Within r2SCAN+SOC, a P substitutional on C (P$_{\mathrm{C}}$) (site 4 of 6) in Ta$_{4}$NbV$_{3}$C$_{8}$ [Pmm2] (1 in 16) is found to have an average DOS within approximately ±0.4 eV of the Fermi level of 0.394 states/eV per atom.
The (110) surface of HfTiAuCu [P4mm] (9.3 Å film) was studied in GGA-PBEsol, where its work function φ equals 4.37 eV.
Within r2SCANh, the (010) surface of CdPbAsP [Cc] (12.9 Å film) is found to have a VBM depth below vacuum of 5.31 eV.
Within r2SCAN meta-GGA, the (001) surface of ordered Mg$_{1.5}$Zn$_{4.5}$Al [Immm] (11.7 Å film) is found to have a work function φ of 3.95 eV.
Within r2SCAN meta-GGA, a neutral Ca vacancy (VCa) in Ca$_{2}$AgCu$_{4}$As$_{3}$ [P$\bar{4}$m2] (30-atom cell) is found to have an average outward displacement of the defect's nearest neighbors of -0.017 Å and a maximum atomic displacement in the host lattice of 0.060 Å.
The (100) surface of TaNiGe [Pnma] (6.2 Å film) was studied in r2SCAN+rVV10, where its average DOS within approximately ±0.2 eV of the Fermi level equals 0.972 states/eV per atom.
ZrNbN [P4/nmm] was studied in optB86b-vdW, where its average DOS within approximately ±0.2 eV of the Fermi level equals 0.479 states/eV per atom.
The (11-20) surface of ScCuSe2 [P3m1] (7.8 Å film) was studied in r2SCAN+SOC, where its VBM depth below vacuum equals 5.22 eV.